First-principles data

amorphous InGaZnO4, Ga atom (bonded to 4 O; 3.47 Å from the defect) at an O vacancy (charge +2; the missing O was bonded to 1 In and 3 Zn; nearest metals Zn at 2.0 Å, Zn at 2.1 Å, In at 2.3 Å, Zn at 2.6 Å and In at 3.2 Å)
functional: HSE06 on r²SCAN geometries
remark: such values missed their lab check; a learned potential made the glass
C_Q (e²qQ/h) of ⁷¹Ga: 14.4 MHz